Calculated properties

orthorhombic In₂Se₃ (Imm2, no. 44), at a temperature of 600 K / r2SCAN+rVV10 / frequency below which heat is carried in 100 nm grains (50%): 40 cm-1 / frequency below which heat is carried in 100 nm grains (90%): 86 cm-1
rhombohedral Ba₃Ga(BO₃)₃ (R3̄, no. 148) / r²SCAN / rms displacement at 298 K (Ba, c): 0.082 Å / rms displacement at 298 K (Ba, perpendicular to c): 0.082 Å / rms displacement at 298 K (Ga, c): 0.065 Å / rms displacement at 298 K (Ga, perpendicular to c): 0.072 Å / rms displacement at 298 K (B, c): 0.073 Å / rms displacement at 298 K (B, perpendicular to c): 0.078 Å